Computed values

Calculations on gaseous GeI2 (name: diiodogermylene) with PBE0-D3(BJ)//ωB97X-D3(BJ) yield a vertical ionization energy of 8.87 eV.
With B2GP-PLYP-D3(BJ)//ωB97X-D3(BJ), we obtain for gaseous Co(CO)(NO)(CNMe) (name: carbonyl(methyl isocyanide)(nitrosyl)cobalt) (remark: an electronic state is unsure) a vertical ionization energy of 7.55 eV.
With PBE0-D3(BJ)//ωB97X-D3(BJ), we obtain for gaseous Ga(CF3)2 (name: bis(trifluoromethyl)gallium) (remark: not checked against measurements) a vertical ionization energy of 9.07 eV, an adiabatic ionization potential of 7.87 eV, a vertical EA of 2.03 eV, an EA_adiab of 2.64 eV and an anion VDE of 3.22 eV.
With r2SCAN-D4//ωB97X-D3(BJ), we obtain for gaseous RhCl(CO)2 (name: dicarbonylchlororhodium) (remark: not checked against measurements) a vertical ionization energy of 9.48 eV, an adiabatic ionization potential of 9.44 eV, a vertical EA of 1.83 eV, an EA_adiab of 2.37 eV and an anion VDE of 2.82 eV.
Calculations on gaseous ReH (name: rhenium monohydride) with B2GP-PLYP-D3(BJ)//ωB97X-D3(BJ) (remark: not checked against measurements) yield a vertical ionization energy of 7.46 eV, an adiabatic ionization potential of 7.46 eV, a vertical EA of 0.62 eV and an EA_adiab of 0.69 eV.
With CCSD(T)//ωB97X-D3(BJ), we obtain for gaseous SbCl2(OEt) (name: dichloro(ethoxo)antimony) (remark: not checked against measurements) a vertical ionization energy of 10.43 eV, an EA_adiab of 1.41 eV and an anion VDE of 3.19 eV.
With r2SCAN-D4//ωB97X-D3(BJ), we obtain for gaseous FeF2(CO)3 (name: tricarbonyldifluoroiron) (remark: not checked against measurements) a vertical ionization energy of 8.81 eV and a vertical EA of 1.02 eV.
Calculations on gaseous AsHPh (name: hydrido(phenyl)arsenic) with B2GP-PLYP-D3(BJ)//ωB97X-D3(BJ) (remark: not checked against measurements) yield a vertical ionization energy of 7.52 eV, an adiabatic ionization potential of 7.46 eV, a vertical EA of 1.36 eV, an EA_adiab of 1.43 eV and an anion VDE of 1.42 eV.
With r2SCAN-D4//ωB97X-D3(BJ), we obtain for gaseous PtF5 (name: platinum pentafluoride) (remark: not checked against measurements) a vertical ionization energy of 12.47 eV, an adiabatic ionization potential of 12.42 eV, a vertical EA of 4.74 eV, an EA_adiab of 5.10 eV and an anion VDE of 5.27 eV.
With PBE0-D3(BJ)//ωB97X-D3(BJ), we obtain for gaseous TaOF2 (name: difluorooxotantalum) (remark: not checked against measurements) a vertical ionization energy of 9.59 eV, an adiabatic ionization potential of 9.00 eV, a vertical EA of 1.70 eV, an EA_adiab of 1.70 eV and an anion VDE of 1.80 eV.
With r2SCAN-D4//ωB97X-D3(BJ), we obtain for gaseous Nb(NEt2) (name: (diethylamido)niobium) (remark: not checked against measurements) a vertical ionization energy of 6.12 eV, an IP_ad (cation rearranges during geometry optimization) of 5.75 eV, a vertical EA of 0.27 eV, an EA_adiab of 0.34 eV and an anion VDE of 0.35 eV.
With CCSD(T)//ωB97X-D3(BJ), we obtain for gaseous SbH2(NCO) (name: dihydrido(isocyanato)antimony) (remark: not checked against measurements) a vertical ionization energy of 9.84 eV, an adiabatic ionization potential of 9.43 eV, an EA_adiab of 0.84 eV and an anion VDE of 2.16 eV.
Calculations on gaseous Ru(PhEt) (name: (ethylbenzene)ruthenium) with B2GP-PLYP-D3(BJ)//ωB97X-D3(BJ) (remark: not checked against measurements) yield a vertical ionization energy of 6.23 eV, an adiabatic ionization potential of 6.16 eV, a vertical EA of 0.44 eV, an EA_adiab of 0.49 eV and an anion VDE of 0.45 eV.
With r2SCAN-D4//ωB97X-D3(BJ), we obtain for gaseous W(PF3)2 (name: bis(trifluorophosphine)tungsten) (remark: not checked against measurements) a vertical ionization energy of 7.68 eV, a vertical EA of 1.83 eV, an EA_adiab of 2.12 eV and an anion VDE of 2.36 eV.
With ωB97M-V//ωB97X-D3(BJ), we obtain for gaseous SnH(SiH3) (name: hydrido(silyl)tin) (remark: not checked against measurements) a vertical ionization energy of 8.39 eV, an IP_ad (cation rearranges during geometry optimization) of 7.34 eV, a vertical EA of 1.45 eV, an EA_adiab of 1.56 eV and an anion VDE of 1.61 eV.
With B2GP-PLYP-D3(BJ)//ωB97X-D3(BJ), we obtain for gaseous InMe2(OPh) (name: dimethyl(phenoxo)indium) (remark: not checked against measurements) a vertical ionization energy of 7.73 eV, an adiabatic ionization potential of 7.25 eV, an EA_adiab of 0.89 eV and an anion VDE of 1.84 eV.
Calculations on gaseous Ti(OtBu)2 (name: bis(tert-butoxo)titanium) with B2GP-PLYP-D3(BJ)//ωB97X-D3(BJ) (remark: not checked against measurements) yield a vertical ionization energy of 6.27 eV and an adiabatic ionization potential of 6.05 eV.
Calculations on gaseous ZnMe(nBu) (name: butyl(methyl)zinc) with B2GP-PLYP-D3(BJ)//ωB97X-D3(BJ) yield a vertical ionization energy of 8.83 eV.
Calculations on gaseous Pd(allyl)2 (name: bis(allyl)palladium) with r2SCAN-D4//ωB97X-D3(BJ) (remark: not checked against measurements) yield a vertical ionization energy of 7.59 eV and an adiabatic ionization potential of 7.24 eV.
With PBE0-D3(BJ)//ωB97X-D3(BJ), we obtain for gaseous In(CH2Ph)Cl2 (name: (benzyl)dichloroindium) (remark: not checked against measurements) a vertical ionization energy of 8.58 eV, an adiabatic ionization potential of 8.14 eV, a vertical EA of 0.59 eV, an EA_adiab of 1.87 eV and an anion VDE of 2.78 eV.
Calculations on gaseous AsMe2(NCO) (name: (isocyanato)dimethylarsine) with r2SCAN-D4//ωB97X-D3(BJ) (remark: not checked against measurements) yield a vertical ionization energy of 8.92 eV, an adiabatic ionization potential of 8.45 eV, an adiabatic electron affinity (AEA) with the anion as a loose complex of fragments of 0.42 eV and a VDE (fragmented anion, loosely held together) of 2.68 eV.
With ωB97M-V//ωB97X-D3(BJ), we obtain for gaseous ScCl3(NHMe2) (name: trichloro(dimethylamine)scandium) (remark: not checked against measurements) a vertical ionization energy of 10.89 eV, an adiabatic ionization energy (cation is a weakly bound complex of fragments) of 9.51 eV, an EA_adiab of 0.64 eV and an anion VDE of 1.41 eV.
With B2GP-PLYP-D3(BJ)//ωB97X-D3(BJ), we obtain for gaseous AlF3(thf) (name: trifluoro(tetrahydrofuran)aluminium) (remark: not checked against measurements) a vertical ionization energy of 11.98 eV, an adiabatic ionization energy (cation is a weakly bound complex of fragments) of 10.72 eV, an adiabatic electron affinity (rearranged anion) of 1.19 eV and a vertical detachment energy of the rearranged anion of 4.28 eV.
With PBE0-D3(BJ)//ωB97X-D3(BJ), we obtain for gaseous YCl3 (name: yttrium trichloride) (remark: not checked against measurements) a vertical ionization energy of 10.98 eV, an adiabatic ionization potential of 10.40 eV, a vertical EA of 1.46 eV, an EA_adiab of 1.54 eV and an anion VDE of 1.72 eV.
With B2GP-PLYP-D3(BJ)//ωB97X-D3(BJ), we obtain for gaseous P(CF3) (name: (trifluoromethyl)phosphorus) (remark: not checked against measurements) a vertical ionization energy of 10.59 eV, an IP_ad (cation rearranges during geometry optimization) of 8.18 eV, a vertical EA of 1.59 eV, an EA_adiab of 1.77 eV and an anion VDE of 1.91 eV.
With ωB97M-V//ωB97X-D3(BJ), we obtain for gaseous SiHClI (name: chloroiodosilyl radical) (remark: not checked against measurements) a vertical ionization energy of 8.44 eV, a vertical EA of 1.75 eV, an EA_adiab of 2.68 eV and an anion VDE of 3.27 eV.
Calculations on gaseous CuCl(thf) (name: chloro(tetrahydrofuran)copper) with PBE0-D3(BJ)//ωB97X-D3(BJ) (remark: not checked against measurements; the double hybrid and the other functionals disagree) yield a vertical ionization energy of 8.49 eV and an adiabatic ionization potential of 8.26 eV.
Calculations on gaseous IrF(CO) (name: carbonylfluoroiridium) with r2SCAN-D4//ωB97X-D3(BJ) (remark: not checked against measurements) yield a vertical ionization energy of 10.09 eV, an adiabatic ionization potential of 9.70 eV, a vertical EA of 2.88 eV, an EA_adiab of 3.07 eV and an anion VDE of 3.17 eV.
Calculations on gaseous Y(iPr-fmd) (name: (N,N'-diisopropylformamidinato)yttrium) with ωB97M-V//ωB97X-D3(BJ) (remark: not checked against measurements) yield a vertical ionization energy of 5.10 eV and an adiabatic ionization potential of 5.00 eV.
Calculations on gaseous CdI (name: cadmium monoiodide) with B2GP-PLYP-D3(BJ)//ωB97X-D3(BJ) (remark: not checked against measurements) yield a vertical ionization energy of 8.10 eV, an adiabatic ionization potential of 8.10 eV and an EA_adiab of 2.43 eV.
With r2SCAN-D4//ωB97X-D3(BJ), we obtain for gaseous Zr(MeCp)2(OMe) (name: methoxobis(methylcyclopentadienyl)zirconium) (remark: not checked against measurements) a vertical ionization energy of 5.51 eV and an adiabatic ionization potential of 5.47 eV.
With ωB97M-V//ωB97X-D3(BJ), we obtain for gaseous AsH2(OMe) (name: methoxyarsine) (remark: not checked against measurements) a vertical ionization energy of 10.26 eV and an adiabatic ionization potential of 9.17 eV.